DFT results

crystal & symmetry & system & theory & result & measured \\
\hline
LiPb3InSe5 & #8 & - & r2SCAN+rVV10 & enthalpy of formation -0.76 eV per atom & - \\
TiSi2 (titanium disilicide) & #139 & - & r²SCAN & maximum on-site magnetic moment 0.27 μ_B; μ0M 0.00 T; magnitude of the spin polarization at the Fermi level 0.0 %; lowest energy among non-FM spin configurations, referenced to FM -6 meV per magnetic atom & - \\
BaPt & Pnma & - & r²SCAN & net magnetization 0.00 μB per atom & - \\
ZrTiNb4 & P-3m1 & - & r2SCAN with the coupling to phonons & r2SCAN Sommerfeld coefficient 39.93 mJ/(mol K²) & - \\
C40 TaSi2 & P6222 & - & r2SCAN+rVV10 & energy width of the hyperbolic regime 0.00 eV; C*ab 4; CIE 1976 lightness (L*) 76; a* -2; CIE b* -4; minimum plasma energy over polarizations 3.34 eV & - \\
CdSn9Sb2O24 & #3 & - & r²SCAN & ε∞ (r2SCAN) 4.27 & - \\
Hg2W2TeSe3 & #156 & - & r2SCAN, of the electrons alone, at long wavelengths & n_max − n_min 1.193; index of refraction (n) 3.791 & - \\
V5NiGe2 & I4/mcm & - & GGA-PBEsol & mass density 7.36 g cm⁻³; DOS at the Fermi level 0.65 per eV per atom & - \\
hexagonal BiPO4 & P3121 & temperature: 300 & r²SCAN & lattice thermal conductivity along the most conductive direction at 300 K (BTE, r2SCAN) 2.12 W/mK; lattice contribution to the thermal conductivity at 300 K (directional average, single isotope per element, r2SCAN + BTE) 1.43 W/mK; four-phonon contribution to the total scattering rate of heat-carrying phonons at 300 K (BTE, r2SCAN) 16 %; MFP below which phonons contribute 50% of κ_lat at 300 K (r²SCAN, BTE) 20.7 nm & - \\
BiRhSe & #198 & - & GGA-PBEsol & mass density 10.48 g cm⁻³ & density 10.47 g/cm³ (pyrite type, 298 K, ordered, X-ray density) \\
Li2PdAu & #123 & - & GGA-PBEsol & 300 K resistivity of 8-nm-wide square nanowires calculated with spin-orbit interaction 15.7 uOhm cm & - \\
Mg3Cd2 & #127 & - & r²SCAN & energy width of the hyperbolic regime 0.00 eV; C*ab 0.00; CIE 1976 lightness (L*) 95; a* 0.00; CIE b* 0.00; minimum plasma energy over polarizations 6.51 eV & - \\
Ti2Be & #140 & - & PBEsol with the coupling to phonons & γ 4.85 mJ/(mol K²) & - \\
CsSb(SO4)2 & #1 & - & HSE & calculated VBM–CBM gap 5.40 eV & - \\
Li2TiS3 & #70 & - & r²SCAN & ε∞ (r2SCAN) 9.25 & - \\
KTlCl2 & #225 & - & r2SCAN+rVV10 & net magnetization 0.00 μB per atom & - \\
SrAs2 & #11 & - & r2SCAN+rVV10 & net magnetization 0.00 μB per atom & - \\
KNb3S6 & #164 & - & r²SCAN & degree of current spin polarization (negative when minority-spin dominated) -25 % & - \\
Rb2KZn2F7 & #139 & - & r²SCAN & ε_inf 2.25 & - \\
PdAl2 & #225 & - & GGA-PBE & enthalpy of formation -0.61 eV per atom & - \\
Li2TiP2 & #164 & - & r²SCAN & frequency of the highest optical mode at q = 0 neglecting LO–TO splitting 454 cm^-1; wavenumber of the softest optical phonon 204 cm^-1; RMS phonon frequency 307 cm^-1 & - \\
Tc5ZnGa3Si6 & #5 & gap: G0W0, wavelength: 589, thickness: 500 & r2SCAN with independent particles and G0W0's gap, at long wavelengths & independent-particle refractive index in the long-wavelength limit 4.61; IPA birefringence Δn(0) in the static limit 0.394 & - \\
KCuH2 & #140 & - & r²SCAN & net magnetization 0.00 μB per atom & - \\
AgNbSiO5 & #9 & - & r²SCAN & calculated Eg^dir 2.75 eV & - \\
Li2HfCl6 & P-31m & - & r2SCAN+rVV10 & net magnetization 0.00 μB per atom & - \\
LuThRh6 & #225 & - & GGA-PBEsol & calculated VBM–CBM gap 0.00 eV & - \\
SrZnCl4 & #88 & - & HSE & calculated VBM–CBM gap 5.96 eV & - \\
Zn2(SO4)S & P21 & - & r²SCAN & electron DOS mass 0.40 m0; electron effective mass in the lightest direction 0.26 m0; maximum directional electron effective mass 0.62 m0; interband spacing to the next-higher band at the electron band edge 0.46 eV; hole DOS mass 3.85 m0; minimum eigenvalue of the hole effective-mass tensor 1.82 m0 & - \\
LiMnSb & #164 & - & r²SCAN & enthalpy of formation -0.41 eV per atom & - \\
Na3AlF6 (sodium aluminum fluoride) & #163 & - & r²SCAN & ε_inf 1.76 & - \\
BiBrF2 & #12 & - & optB86b-vdW & net magnetization 0.00 μB per atom & - \\
ZrRe & Pm-3m & - & r2SCAN+rVV10 & net magnetization 0.00 μB per atom & - \\